First-principles data

When interstitial H in amorphous In-Nb oxide (In:Nb = 5:1) (mean over sites) is calculated with HSE06 + transition-state theory with r²SCAN prefactors (remark: a learned potential made the glass; not checked against measurements; in r2SCAN it would probably ionise first at some sites), the log10(rate/s⁻¹) at T = 100 °C, metal-bound H hopping to another metal by the lowest-barrier path, charge -1 is 0.1, the log10(rate/s⁻¹) at T = 250 °C, metal-bound H hopping to another metal by the lowest-barrier path, charge -1 is 3.8 and the log10(rate/s⁻¹) at T = 400 °C, metal-bound H hopping to another metal by the lowest-barrier path, charge -1 is 5.8.
When SiF₃CH₃ adsorbed on the TiSi₂ (131) facet terminated by silicon and titanium (C54 structure, a axis shortest, c axis longest) is calculated with RPBE//rev-vdW-DF2 (remark: the same calculation in rev-vdW-DF2 missed its lab check), the ΔE_ads (negative for stable adsorption) is -0.19 eV and the formation energy (gas-phase reference states: CH₄, SiH₄, HF, H₂) is -3.56 eV.